DFT results

1. Sr3Sc2O5Se [P4/mmm]: r²SCAN hydrostatic bulk modulus 85.9 GPa
2. AlCo₃Hf₂ [#194]: r²SCAN hydrostatic bulk modulus 159 GPa
3. Ga₃RuSc₂ [#194]: r²SCAN hydrostatic bulk modulus 118 GPa
4. Ba₅B₄O₁₀F₂ [#15]: r²SCAN hydrostatic bulk modulus 67.4 GPa
5. AuAg₅F₈ [#82]: r²SCAN hydrostatic bulk modulus 48.4 GPa
6. MgCaTe₂ [#166]: r²SCAN+rVV10 hydrostatic bulk modulus 46.3 GPa
7. bismuth sulphate [#167]: r²SCAN hydrostatic bulk modulus 22.7 GPa
8. PaRb₂CsO₄ [#12]: r²SCAN hydrostatic bulk modulus 30.1 GPa